Task: estimate the DFT-LDA result for Tl$_{2}$SbBi (P4/mmm, tetragonal) (+1% axial strain in the [001] direction).
Answer: near-Fermi-level density of states (DOS, window half-width ≈ 0.2 eV) 0.520 states/eV per atom, mean Fermi speed 6.518 10⁵ m/s, total energy per atom referenced to zero strain 0.503 meV/atom and axial stress under uniaxial loading (tensile positive) 0.271 GPa

Task: estimate the DFT (PBE) result for NbHfSe$_{2}$Te$_{2}$ (P2/m, monoclinic).
Answer: near-Fermi-level density of states (DOS, window half-width ≈ 0.2 eV) 0.568 states/eV per atom

Q: What does DFT (PBE) give for Ni$_{4}$GeSi$_{3}$ (Pm, monoclinic)?
A: The near-Fermi-level density of states (DOS, window half-width ≈ 0.2 eV) is 0.256 states/eV per atom.

Q: What does DFT-LDA give for RbCu$_{4}$S$_{3}$ (P4/mmm, tetragonal) (under +3.6% shear between [110] and [001])?
A: The near-Fermi-level density of states (DOS, window half-width ≈ 0.2 eV) is 0.502 states/eV per atom.

Task: estimate the DFT-LDA result for Ag$_{2}$H (P-3m1, trigonal).
Answer: near-Fermi-level density of states (DOS, window half-width ≈ 0.2 eV) 0.138 states/eV per atom

Q: What does DFT (r2SCAN) give for InNiPdSn (P3m1, trigonal)?
A: The near-Fermi-level density of states (DOS, window half-width ≈ 0.2 eV) is 0.483 states/eV per atom and the mean Fermi speed is 6.043 10⁵ m/s.

Task: estimate the DFT (PBEsol) result for RuCuAl$_{2}$ (P4/mmm, tetragonal).
Answer: near-Fermi-level density of states (DOS, window half-width ≈ 0.2 eV) 0.374 states/eV per atom, mean Fermi speed 6.362 10⁵ m/s, Hill shear modulus 75.36 GPa, Hill Young's modulus E$_{H}$ 198.1 GPa, elastic stiffness coefficient c$_{11}$ 312.5 GPa and elastic stiffness coefficient c$_{12}$ 75.70 GPa

Q: What does RPBE give for La$_{2}$Co$_{3}$Cu$_{3}$ (Pmmm, orthorhombic) (biaxially strained by +2.4% in the (001) plane) (remark: doubtful)?
A: The near-Fermi-level density of states (DOS, window half-width ≈ 0.2 eV) is 0.695 states/eV per atom.

Q: What does DFT (PBE) give for HfPbCSn (P3m1, trigonal) (at the lattice parameters of GePbCSn)?
A: The near-Fermi-level density of states (DOS, window half-width ≈ 0.2 eV) is 0.674 states/eV per atom.

Task: estimate the DFT (r2SCAN) result for TiW2 (P-3m1).
Answer: near-Fermi-level density of states (DOS, window half-width ≈ 0.2 eV) 0.979 states/eV per atom and mean Fermi speed 3.826 10⁵ m/s

Task: estimate the DFT-LDA result for CTa2 (P-3m1) (on the lattice of CV2).
Answer: near-Fermi-level density of states (DOS, window half-width ≈ 0.2 eV) 0.384 states/eV per atom and mean Fermi speed 5.168 10⁵ m/s

Q: What does vdW-DF-C09 give for HfNbTiN$_{3}$ (Imm2, orthorhombic)?
A: The near-Fermi-level density of states (DOS, window half-width ≈ 0.2 eV) is 0.365 states/eV per atom.

Task: estimate the r2SCAN+rVV10 result for SnMoSe$_{4}$ (P2/m, monoclinic) (at the lattice parameters of SnMoS$_{4}$).
Answer: near-Fermi-level density of states (DOS, window half-width ≈ 0.2 eV) 0.521 states/eV per atom

Task: estimate the TPSS result for FePtNi$_{6}$ (Pmm2, orthorhombic) (biaxially strained by -1.5% in the (001) plane).
Answer: near-Fermi-level density of states (DOS, window half-width ≈ 0.2 eV) 1.216 states/eV per atom, spin polarisation near the Fermi level -71.24 % and maximum site-projected spin moment 2.956 μB

Task: estimate the LDA (VWN) result for HfTa (Cmmm, orthorhombic) (under +3% shear between [001] and [010]).
Answer: near-Fermi-level density of states (DOS, window half-width ≈ 0.2 eV) 1.703 states/eV per atom and mean Fermi speed 4.061 10⁵ m/s

Task: estimate the DFT (PBE) result for SrNaInHg (P4/nmm, tetragonal).
Answer: near-Fermi-level density of states (DOS, window half-width ≈ 0.2 eV) 0.636 states/eV per atom

Q: What does DFT (PBE) give for B2 TiRh (Pm-3m, cubic)?
A: The near-Fermi-level density of states (DOS, window half-width ≈ 0.2 eV) is 1.435 states/eV per atom and the mean Fermi speed is 3.387 10⁵ m/s.

Task: estimate the BLYP result for a 2D sheet of TiZrSe$_{2}$Te$_{2}$.
Answer: near-Fermi-level density of states (DOS, window half-width ≈ 0.2 eV) 0.225 states/eV per atom

Task: estimate the DFT-LDA result for a 2D sheet of YCI (uniaxial strain ε$_{yy}$ = +3%, y in-plane and ⊥ shortest lattice vector).
Answer: near-Fermi-level density of states (DOS, window half-width ≈ 0.2 eV) 0.304 states/eV per atom, total energy per atom referenced to zero strain 4.352 meV/atom and in-plane uniaxial stress (+ tensile, − compressive) 1.990 N/m

Q: What does SCAN give for SbGaAs$_{2}$ (P-4m2, tetragonal)?
A: The near-Fermi-level density of states (DOS, window half-width ≈ 0.2 eV) is 0.433 states/eV per atom and the mean Fermi speed is 5.005 10⁵ m/s.

Task: estimate the DFT (r2SCAN) result for FeCo$_{2}$Cu (P4/mmm, tetragonal).
Answer: near-Fermi-level density of states (DOS, window half-width ≈ 0.2 eV) 0.492 states/eV per atom, mean Fermi speed 4.771 10⁵ m/s, spin polarisation near the Fermi level -46.08 % and maximum site-projected spin moment 2.902 μB

Task: estimate the DFT (PBE) result for Fe$_{3}$Li$_{3}$Se$_{4}$ (Cm, monoclinic) (at the lattice parameters of Fe$_{3}$Cu$_{3}$Se$_{4}$).
Answer: near-Fermi-level density of states (DOS, window half-width ≈ 0.2 eV) 0.743 states/eV per atom, spin polarisation near the Fermi level -27.66 % and maximum site-projected spin moment 2.515 μB

Q: What does DFT-LDA give for Ti$_{5}$CN$_{4}$ (C2/m, monoclinic) (biaxially strained by -1% in the (001) plane)?
A: The near-Fermi-level density of states (DOS, window half-width ≈ 0.2 eV) is 0.340 states/eV per atom.

Task: estimate the MS2 result for ZrWGe (Ima2, orthorhombic) (at the lattice parameters of ZrWSi).
Answer: near-Fermi-level density of states (DOS, window half-width ≈ 0.2 eV) 0.513 states/eV per atom

Q: What does DFT-LDA give for Pb$_{2}$TiTaO$_{6}$ (P4/mmm, tetragonal)?
A: The near-Fermi-level density of states (DOS, window half-width ≈ 0.2 eV) is 0.280 states/eV per atom.

Task: estimate the DFT (r2SCAN) result for Hg$_{2}$H (P-3m1, trigonal).
Answer: near-Fermi-level density of states (DOS, window half-width ≈ 0.2 eV) 0.213 states/eV per atom and mean Fermi speed 10.90 10⁵ m/s

Q: What does DFT (r2SCAN) give for HfCrN2 (P-3m1)?
A: The near-Fermi-level density of states (DOS, window half-width ≈ 0.2 eV) is 0.260 states/eV per atom, the mean Fermi speed is 4.970 10⁵ m/s, the spin polarisation near the Fermi level is 29.72 % and the maximum site-projected spin moment is 2.508 μB.

Task: estimate the DFT (PBEsol) result for Ba2Hf2Se3Te3 (P-6m2).
Answer: near-Fermi-level density of states (DOS, window half-width ≈ 0.2 eV) 0.273 states/eV per atom

Task: estimate the WC result for HfTa$_{2}$NbN$_{4}$ (Cmmm, orthorhombic).
Answer: near-Fermi-level density of states (DOS, window half-width ≈ 0.2 eV) 0.386 states/eV per atom

Q: What does r2SCAN+rVV10 give for AuScSTe (R3m, rhombohedral) (at the lattice parameters of AuAlSTe) (remark: doubtful)?
A: The near-Fermi-level density of states (DOS, window half-width ≈ 0.2 eV) is 0.041 states/eV per atom.

Q: What does SCAN give for CrWN$_{2}$ (P-3m1, trigonal) (remark: doubtful)?
A: The near-Fermi-level density of states (DOS, window half-width ≈ 0.2 eV) is 0.640 states/eV per atom and the mean Fermi speed is 4.573 10⁵ m/s.

Task: estimate the DFT (PBEsol) result for Fe$_{2}$Ni$_{3}$Ag$_{3}$ (P4mm, tetragonal).
Answer: near-Fermi-level density of states (DOS, window half-width ≈ 0.2 eV) 1.157 states/eV per atom and maximum site-projected spin moment 3.153 μB